1. NiCo₃ (space group Pmmn), (1 0 0) surface plane, t_film = 6.0 Å: PBEsol density of states within about 0.2 eV of the Fermi level 0.930 states/eV per atom, spin polarisation near the Fermi level -62.84 %, largest spin moment on one atom 1.760 μB
2. ordered InTe₀.₄Se₀.₂S₀.₄ (space group R3̄m), (112̄0) surface plane, t_film = 8.3 Å: HSE03 density of states within about 0.2 eV of the Fermi level 0.322 states/eV per atom